compound & system & theory & remark & initial-state O 1s binding-energy shift (relative to its element's mean in the defect-free film) [eV] & initial-state O 1s binding-energy shift (relative to the same atom without the defect) [eV] \\
\hline
amorphous InGaZnO4 of low density (5.53 g/cm³) & O atom (bonded to 1 In, 1 Ga and 1 Zn; 2.85 Å from the defect) at an O vacancy with one H 2.6 Å away (charge -1; as H on metal; the missing O was bonded to 2 In and 1 Zn; the metals nearest to the vacant site are In at 1.5 Å, In at 1.9 Å, Zn at 3.3 Å, Zn at 3.4 Å and Zn at 3.5 Å) & DFT-r2SCAN & not checked against measurements; a learned potential made the glass; the structure isn't a minimum in HSE06; metals trap two of the electrons, and in HSE06 such forms are almost never as stable as charge +1; without the cell's charged background, about 0.2 eV higher per unit of positive charge; with the core hole its sign may differ & 0.16 & 0.42 \\
In-Ga-O in the amorphous phase (In:Ga at. ratio 1:2) & O atom (bonded to 2 In and 2 Ga; 3.65 Å from the defect) at interstitial H (charge +1; as a hydroxyl; nearest metals Ga at 2.3 Å, In at 2.7 Å, Ga at 3.1 Å, In at 3.3 Å and Ga at 3.3 Å) & DFT-r2SCAN & not checked against measurements; a learned potential made the glass; without the cell's charged background, about 0.2 eV higher per unit of positive charge; with the core hole its sign may differ & 0.51 & 0.08 \\
amorphous mixed oxide of indium, gallium and zinc in the atomic proportions 2:3:1 & O atom (bonded to 2 In and 1 Ga; 3.32 Å from the defect) at an O vacancy (charge 0; the missing O was bonded to 1 In, 1 Ga and 2 Zn; nearest metals Ga at 1.3 Å, Zn at 1.8 Å, Zn at 1.9 Å, In at 2.4 Å and In at 3.3 Å) & DFT-r2SCAN & not checked against measurements; a learned potential made the glass; with the core hole its sign may differ & -0.06 & 0.09 \\
amorphous In-Ga oxide (In:Ga = 1:1) & O atom (bonded to 2 In and 1 Ga; 2.77 Å from the defect) at an O vacancy (charge 0; the missing O was bonded to 2 In and 2 Ga; nearest metals Ga at 1.3 Å, In at 1.9 Å, In at 2.2 Å, Ga at 2.6 Å and Ga at 3.6 Å) & DFT-r2SCAN & not checked against measurements; a learned potential made the glass; with the core hole its sign may differ & -0.46 & -0.01 \\